compound & symmetry & theory & mean interband ε2 from 800 to 2500 nm \\
\hline
YSc5P6 & C2/m & DFT-r2SCAN & 7.6 \\
TaMo3Ga2C2 & P3m1 & DFT-r2SCAN & 36 \\
CuPdY & P$\bar{6}$m2, No. 187 & DFT-r2SCAN & 30 \\
Er$_5$Si$_4$ & Pnma, No. 62 & DFT-r2SCAN & 19 \\
Rh$_2$Nb$_2$Mg & P4/mbm, No. 127 & DFT-r2SCAN & 40 \\
IrMgSi$_2$ & Cmcm, No. 63 & DFT-r2SCAN & 20 \\
In$_3$MgCa & I$\bar{4}$m2, No. 119 & DFT-r2SCAN & 23 \\
NiYBC & P4/nmm, No. 129 & DFT-r2SCAN & 19 \\
PdIr$_3$ & I4/mmm, No. 139 & DFT-r2SCAN & 106 \\
GaCu$_2$Pd$_6$ & Fmmm, No. 69 & DFT-r2SCAN & 32 \\
GaPd$_3$ & P4/mbm, No. 127 & DFT-r2SCAN & 37 \\
Nb$_4$Ta$_2$Si$_5$ & Ibam, No. 72 & DFT-r2SCAN & 42 \\
BaRu4Sn6 & I-42m & DFT-r2SCAN & 17 \\
Au$_5$PtCa$_6$ & Cmmm, No. 65 & DFT-r2SCAN & 2.6 \\
SnZrLa & I4/mmm, No. 139 & DFT-r2SCAN & 21 \\
Y$_8$CAs$_3$S$_3$ & R$\bar{3}$m, No. 166 & DFT-r2SCAN & 9.7 \\
AuPd$_3$La$_2$ & Fmmm, No. 69 & DFT-r2SCAN & 23 \\
MgRuGa & Amm2 & DFT-r2SCAN & 19 \\
Ru$_2$NiScB & P4/mmm, No. 123 & DFT-r2SCAN & 25 \\
RuCaB$_4$ & Cmmm, No. 65 & DFT-r2SCAN & 14 \\
AgPt$_2$Pd & R$\bar{3}$m, No. 166 & DFT-r2SCAN & 50 \\
ZnGe$_2$P & Pmm2, No. 25 & DFT-r2SCAN & 5.6 \\
InSc$_3$O & Imma, No. 74 & DFT-r2SCAN & 28 \\
Sc$_3$Sb$_2$Se & Immm, No. 71 & DFT-r2SCAN & 6.9 \\